Relaxed structures from a DFT study of the reaction SnH3* + H* → SnH2* + H2(g) (elimination from an adsorbed fragment; the group's H leaves with the other site's H) at two bonded surface atoms (Si-SnH3 and Si-H) on otherwise H-covered Si(110)

They can include metastable forms, forms that only their symmetry keeps from distorting, and reference structures, such as a clean host or a free molecule. Many lattices were held, and may come from another functional. Learned potentials proposed many of the starting structures, and made any amorphous part.

A slab (26 H, 60 Si and 1 Sn atoms), relaxed in r2SCAN+rVV10 with the first 24 atoms held:
87
Lattice="11.5311 0 0 0 10.8716 0 0 0 25" pbc="T T F"
H 0 0.499 6
H 3.844 0.499 6
H 7.687 0.499 6
H 1.922 3.578 6
H 5.766 3.578 6
H 9.609 3.578 6
H 0 5.934 6
H 3.844 5.934 6
H 7.687 5.934 6
H 1.922 9.014 6
H 5.766 9.014 6
H 9.609 9.014 6
Si 0 1.359 7.217
Si 3.844 1.359 7.217
Si 7.687 1.359 7.217
Si 1.922 2.718 7.217
Si 5.766 2.718 7.217
Si 9.609 2.718 7.217
Si 0 6.795 7.217
Si 3.844 6.795 7.217
Si 7.687 6.795 7.217
Si 1.922 8.154 7.217
Si 5.766 8.154 7.217
Si 9.609 8.154 7.217
Si 3.846 0.001 9.129
Si 7.685 0 9.129
Si 1.923 4.077 9.127
Si 5.765 4.075 9.136
Si 9.607 4.077 9.127
Si 0 5.431 9.126
Si 3.844 5.433 9.126
Si 7.686 5.433 9.127
Si 1.923 9.515 9.126
Si 5.765 9.512 9.13
Si 9.608 9.515 9.126
Si 0 10.87 9.126
Si -0.001 1.365 11.037
Si 3.848 1.36 11.047
Si 7.683 1.358 11.049
Si 1.923 2.717 11.043
Si 9.606 2.716 11.042
Si -0.001 6.79 11.041
Si 3.843 6.792 11.041
Si 7.687 6.792 11.042
Si 1.919 8.149 11.037
Si 5.765 8.148 11.047
Si 9.61 8.148 11.037
Si 5.766 2.724 11.066
Si 1.915 9.518 12.946
Si 9.616 9.516 12.945
Si -0.001 0.008 12.951
Si 1.919 4.072 12.963
Si 5.764 4.09 12.995
Si 9.61 4.072 12.963
Si -0.001 5.433 12.962
Si 3.836 5.438 12.962
Si 7.693 5.437 12.962
Si 5.765 9.495 12.974
Si 3.845 10.859 12.956
Si 7.686 10.857 12.958
Si 3.848 1.357 14.858
Si 7.678 1.356 14.861
Si 11.528 1.364 14.869
Si 1.925 2.699 14.869
Si 5.763 2.71 14.901
Si 9.601 2.7 14.87
Si 0.001 6.81 14.865
Si 3.819 6.811 14.862
Si 7.713 6.813 14.861
Si 5.765 8.122 14.891
Si 1.911 8.163 14.855
Si 9.621 8.163 14.854
H 3.851 0.492 16.077
H 7.674 0.498 16.086
H 11.53 0.48 16.074
H 1.932 3.57 16.085
H 9.597 3.576 16.081
H 0.005 5.947 16.085
H 3.742 5.931 16.065
H 7.787 5.937 16.067
H 1.915 9.034 16.07
H 5.765 8.997 16.103
H 9.616 9.034 16.068
Sn 5.793 3.737 17.281
H 5.778 5.437 17.429
H 4.434 3.119 18.125
H 7.209 3.156 18.055

A slab (26 H, 60 Si and 1 Sn atoms), relaxed in r2SCAN+rVV10 with the first 24 atoms held:
87
Lattice="11.5311 0 0 0 10.8716 0 0 0 25" pbc="T T F"
H 0 0.499 6
H 3.844 0.499 6
H 7.687 0.499 6
H 1.922 3.578 6
H 5.766 3.578 6
H 9.609 3.578 6
H 0 5.934 6
H 3.844 5.934 6
H 7.687 5.934 6
H 1.922 9.014 6
H 5.766 9.014 6
H 9.609 9.014 6
Si 0 1.359 7.217
Si 3.844 1.359 7.217
Si 7.687 1.359 7.217
Si 1.922 2.718 7.217
Si 5.766 2.718 7.217
Si 9.609 2.718 7.217
Si 0 6.795 7.217
Si 3.844 6.795 7.217
Si 7.687 6.795 7.217
Si 1.922 8.154 7.217
Si 5.766 8.154 7.217
Si 9.609 8.154 7.217
Si 3.844 0.004 9.137
Si 1.921 4.07 9.133
Si 5.764 4.077 9.125
Si 9.612 4.081 9.126
Si 0.007 5.438 9.132
Si 3.841 5.433 9.126
Si 7.685 5.434 9.123
Si 1.926 9.516 9.127
Si 5.762 9.516 9.128
Si 9.612 9.515 9.129
Si 0.002 10.869 9.127
Si 7.687 10.867 9.127
Si 7.687 1.35 11.048
Si 11.528 1.347 11.05
Si 1.924 2.705 11.05
Si 5.755 2.7 11.03
Si 9.611 2.706 11.031
Si 0.018 6.803 11.05
Si 3.842 6.803 11.034
Si 7.684 6.817 11.023
Si 9.621 8.149 11.045
Si 3.84 1.34 11.076
Si 1.934 8.18 11.059
Si 5.756 8.169 11.056
Si 5.754 4.081 12.928
Si 9.627 4.071 12.939
Si 3.825 5.429 12.936
Si 7.688 5.403 12.895
Si 1.927 4.041 12.98
Si 0.019 5.423 12.952
Si 5.732 9.54 12.974
Si 9.608 9.487 12.978
Si 1.954 9.562 12.973
Si 7.69 10.845 12.963
Si 0 10.866 12.98
Si 3.857 0.106 13.088
Si 7.705 1.377 14.84
Si 5.715 2.635 14.777
Si 9.643 2.703 14.841
Si 3.788 6.803 14.835
Si 7.632 6.797 14.761
Si 0.052 1.383 14.873
Si 2.031 2.663 14.884
Si 0.008 6.776 14.869
Si 5.715 8.136 14.868
Si 9.6 8.088 14.897
Si 1.892 8.172 14.859
Si 3.861 1.201 15.216
H 9.622 3.597 16.042
H 7.519 5.767 15.978
H 3.746 5.931 16.045
H 7.671 0.541 16.082
H 11.525 0.506 16.084
H 1.916 3.588 16.06
H 0.038 5.911 16.088
H 5.782 8.94 16.124
H 9.544 8.94 16.122
H 1.909 8.999 16.103
Sn 6.366 4.211 16.741
H 5.409 5.308 17.651
H 7.679 3.767 17.762
H 4.808 2.02 17.857
H 5.065 2.392 18.462

A slab (24 H, 60 Si and 1 Sn atoms), relaxed in r2SCAN+rVV10 with the first 24 atoms held:
85
Lattice="11.5311 0 0 0 10.8716 0 0 0 25" pbc="T T F"
H 0 0.499 6
H 3.844 0.499 6
H 7.687 0.499 6
H 1.922 3.578 6
H 5.766 3.578 6
H 9.609 3.578 6
H 0 5.934 6
H 3.844 5.934 6
H 7.687 5.934 6
H 1.922 9.014 6
H 5.766 9.014 6
H 9.609 9.014 6
Si 0 1.359 7.217
Si 3.844 1.359 7.217
Si 7.687 1.359 7.217
Si 1.922 2.718 7.217
Si 5.766 2.718 7.217
Si 9.609 2.718 7.217
Si 0 6.795 7.217
Si 3.844 6.795 7.217
Si 7.687 6.795 7.217
Si 1.922 8.154 7.217
Si 5.766 8.154 7.217
Si 9.609 8.154 7.217
Si 3.841 0.005 9.136
Si 1.919 4.069 9.133
Si 5.763 4.076 9.125
Si 9.612 4.081 9.126
Si 0.007 5.439 9.132
Si 3.839 5.432 9.125
Si 7.684 5.432 9.121
Si 1.925 9.516 9.127
Si 5.759 9.517 9.126
Si 9.611 9.515 9.128
Si 0.002 10.869 9.127
Si 7.686 10.866 9.125
Si 7.683 1.349 11.044
Si 5.75 2.698 11.027
Si 9.609 2.703 11.029
Si 3.839 6.802 11.034
Si 7.683 6.819 11.018
Si 9.62 8.149 11.044
Si 3.836 1.336 11.077
Si 11.526 1.343 11.051
Si 1.922 2.705 11.051
Si 0.018 6.805 11.05
Si 1.935 8.182 11.061
Si 5.752 8.169 11.053
Si 5.749 4.075 12.927
Si 9.625 4.071 12.935
Si 0.017 5.421 12.949
Si 3.823 5.427 12.935
Si 7.683 5.397 12.885
Si 1.924 4.04 12.983
Si 5.727 9.544 12.968
Si 9.601 9.484 12.979
Si 1.955 9.564 12.978
Si 7.685 10.846 12.96
Si 11.528 10.862 12.984
Si 3.856 0.114 13.098
Si 7.622 6.804 14.739
Si 7.697 1.379 14.835
Si 5.703 2.634 14.783
Si 9.638 2.701 14.835
Si 3.787 6.805 14.835
Si 0.05 1.385 14.872
Si 2.031 2.66 14.886
Si 0.006 6.771 14.868
Si 5.709 8.145 14.864
Si 9.597 8.082 14.9
Si 1.889 8.171 14.861
Si 3.854 1.192 15.241
H 9.616 3.596 16.035
H 7.494 5.757 15.965
H 3.758 5.938 16.049
H 7.672 0.54 16.074
H 11.518 0.51 16.084
H 1.904 3.586 16.059
H 0.036 5.909 16.088
H 9.53 8.931 16.126
H 1.899 8.991 16.109
H 5.794 8.95 16.117
Sn 6.389 4.233 16.721
H 7.689 3.765 17.75
H 5.412 5.286 17.662

A slab (24 H, 60 Si and 1 Sn atoms), relaxed in r2SCAN+rVV10 with the first 24 atoms held:
85
Lattice="11.5311 0 0 0 10.8716 0 0 0 25" pbc="T T F"
H 0 0.499 6
H 3.844 0.499 6
H 7.687 0.499 6
H 1.922 3.578 6
H 5.766 3.578 6
H 9.609 3.578 6
H 0 5.934 6
H 3.844 5.934 6
H 7.687 5.934 6
H 1.922 9.014 6
H 5.766 9.014 6
H 9.609 9.014 6
Si 0 1.359 7.217
Si 3.844 1.359 7.217
Si 7.687 1.359 7.217
Si 1.922 2.718 7.217
Si 5.766 2.718 7.217
Si 9.609 2.718 7.217
Si 0 6.795 7.217
Si 3.844 6.795 7.217
Si 7.687 6.795 7.217
Si 1.922 8.154 7.217
Si 5.766 8.154 7.217
Si 9.609 8.154 7.217
Si 0.002 0.003 9.125
Si 3.847 0.009 9.143
Si 7.683 0.004 9.125
Si 1.927 4.072 9.125
Si 5.763 4.067 9.144
Si 9.607 4.073 9.126
Si -0.001 5.422 9.119
Si 3.846 5.43 9.125
Si 7.685 5.429 9.127
Si 1.924 9.52 9.126
Si 5.764 9.518 9.126
Si 9.61 9.524 9.12
Si 0.002 1.36 11.044
Si 7.684 1.363 11.042
Si 1.926 2.714 11.042
Si 9.609 2.716 11.044
Si 3.843 6.8 11.033
Si 7.699 6.808 11.027
Si 11.524 6.788 11.024
Si 1.912 8.139 11.025
Si 5.768 8.148 11.034
Si 9.619 8.158 11.024
Si 3.845 1.349 11.092
Si 5.764 2.728 11.092
Si 1.912 4.098 12.935
Si 11.523 5.446 12.949
Si 9.618 9.502 12.949
Si 7.698 10.849 12.934
Si 9.608 4.08 12.959
Si 5.786 4.165 12.98
Si 3.831 5.462 12.961
Si 7.716 5.48 12.956
Si 1.894 9.468 12.955
Si 5.78 9.486 12.961
Si 3.825 10.783 12.98
Si 0.002 10.866 12.958
Si 3.85 1.369 14.799
Si 7.674 1.354 14.818
Si 1.937 2.72 14.818
Si 5.764 2.707 14.798
Si 0.012 1.375 14.859
Si 9.601 2.698 14.858
Si 3.839 6.809 14.882
Si 7.702 6.816 14.884
Si 11.522 6.791 14.875
Si 1.908 8.132 14.883
Si 5.77 8.139 14.882
Si 9.619 8.157 14.874
H 7.651 0.49 16.037
H 1.96 3.584 16.037
H 0.027 0.514 16.08
H 9.584 3.559 16.081
H 3.843 5.916 16.082
H 7.711 5.916 16.078
H 11.504 5.902 16.076
H 1.9 9.033 16.077
H 5.766 9.033 16.082
H 9.636 9.046 16.075
Sn 4.807 2.039 17.108
H 5.887 1.124 18.071
H 3.728 2.956 18.069
